Computed values

Compound  Symmetry  Case  Method  Remark  Result
bare (010) face of beta-Ga2O3  -  surface Ga atom (bonded to 3 O, and to C of the adsorbate; 0.1 Å below the adsorbate-free surface's top heavy atom) beside reacted hexafluoroacetylacetone (enol) (split into C5HF6O2 (on Ga and O) and H (on O)), surface coverage 0.73 nm⁻²  PBEsol ΔSCF on r2SCAN+rVV10 geometries  its lab check passed, but had no case like this; the surface is metastable, as it has a lower form; its calibration, in a metal, may not carry over; other products may be lower  binding energy Eb of the gallium 2p3/2 level with respect to the vacuum level of the surface without adsorbates (calibrated to one measured line) 1123.23 eV
elementary step CH3OH* + * → CH3* + OH* on Mo(321)  -  -  harmonic transition-state theory on rev-vdW-DF2  this method missed its lab check on barriers  log10 kf(200 °C) in s⁻¹ 6.3; log10 kf(300 °C) in s⁻¹ 7.7; log10 kf(400 °C) in s⁻¹ 8.6; log10(k_rev/s⁻¹) at 300 °C, per site at unit coverages -13.4; common logarithm of the reaction probability per molecule striking the surface from the gas at 300 °C -0.3
gaseous SnH3Br⁻  -  doublet, anion of: bromotrihydridotin  ωB97X-D3(BJ)  -  net Hirshfeld charge on the Sn atom 0.00 e; least positive Hirshfeld charge at a single H center -0.17 e; highest Hirshfeld charge on any H atom -0.14 e; net Hirshfeld charge on the Br atom -0.54 e; Hirshfeld spin population ρ_spin(Sn) 0.59; lowest integrated spin density on a single H atom (Hirshfeld partitioning) 0.03
the gas-phase dissociative electron attachment e⁻ + RhF2Cl → RhFCl + F⁻  -  -  ωB97M-V//ωB97X-D3(BJ)  not checked against measurements  reaction threshold energy from thermochemistry at 0 K -0.59 eV
4H-silicon carbide  P63mc, No. 186  Au in an interstitial position, μ_tot(q = 0) = 1 μB, μ_tot(q = -1) = 0 μB, q = 0 in a metastable atomic configuration  HISS  one charge is never the lowest (negative U); such values missed their lab check  Franck–Condon shift dFC in charge state 0, from the geometry of charge state -1 0.52 eV; HR factor, q = 0, starting at the q = -1 geometry 12; effective phonon energy ħΩ in charge state 0, along the 0/-1 configuration coordinate 38 meV; Franck–Condon shift dFC in charge state -1, from the geometry of charge state 0 0.49 eV; HR factor, q = -1, starting at the q = 0 geometry 11; effective phonon energy ħΩ in charge state -1, along the 0/-1 configuration coordinate 40 meV
hcp Ru(0001) / Sc-terminated CrB-type ScSi(010) junction  -  layers bottom-up, 9:4 surface cells, max. strain 2.1%, close-packed directions parallel  r²SCAN  an idealized interface; a lower structure may exist  d⊥ between lower Ru and upper ScSi 2.15 Å; shortest cross-interface Ru-Si distance, bottom Ru to top ScSi 2.44 Å; shortest cross-interface Ru-Sc distance, bottom Ru to top ScSi 2.45 Å
*Al(C2H5)3 + *ScBr3 → *Al(C2H5)3Br + *ScBr2 on the mixed Al/Sc-terminated Al3Sc(111) surface  -  -  RPBE//rev-vdW-DF2  the saddle is only one stage's, and another may be higher; DFT didn't follow the whole path  activation barrier with respect to the separately adsorbed reactants 1.41 eV
fluorine interstitial at the Σ5 (310)[001] symmetric tilt GB in NiAl (CsCl structure type)  -  0.78 nm² per solute atom  r²SCAN  not checked against measurements; the host has moments that may be an artifact  free-surface minus interface segregation energy per solute atom (Rice-Wang, negative = embrittling), with the most stable site on either fracture surface -2.58 eV; areal change in separation energy caused by the solute, for the most favorable site on either fracture surface -0.53 J m-2; surface binding energy of the solute with respect to an interstitial site in bulk NiAl, most stable site on either fracture surface, negative for binding -4.84 eV
amorphous InGaZnO4 cooled from the melt at 3 K/ps  -  H atom (no metal; nearest O at 2.88 and 2.93 Å; H at 0.767 Å) at an O vacancy holding two H (charge +1; as H2; the missing O was bonded to 1 In, 1 Ga and 1 Zn; nearest metals In at 2.1 Å, Zn at 2.4 Å, Zn at 2.9 Å, Ga at 3.0 Å and Ga at 3.2 Å)  HSE06 on r2SCAN geometries  a learned potential made the glass; it may ionize in a larger cell; this form is never the stable one in HSE06  integrated s spin density within the atom's PAW sphere -0.007 electrons
the gas-phase dissociative ionization e⁻ + SiBr → Si + Br⁺ + 2 e⁻  -  -  PBE0-D3(BJ)//ωB97X-D3(BJ)  not checked against measurements  reaction threshold energy from thermochemistry at 0 K 15.55 eV
near-interface oxygen vacancy in a-Al2O3/a-In3GaZn2O8  -  site in the amorphous In3GaZn2O8 film, 0.6 Å off interface 2, bonds to 1 aluminum, 1 gallium and 1 indium  HSE06  one site in one model  total spin moment in charge state +1 1 μB; shortest distance between neighbouring atoms across the vacancy, Al-In, charge state +1 3.46 Å; Hirshfeld spin moment of the In atom carrying the most spin, charge state +1 0.32 μB
non-crystalline In-Ga oxide of metal composition In:Ga = 1:1  -  Ga atom (bonded to 4 O at 1.84 to 1.90 Å), defect-free, melt-quenched sample 4  HSE06 on r2SCAN geometries  such values missed their lab check; a learned potential made the glass; the sign means little, as η is near 1  NQCC C_Q for Ga-71 7.1 MHz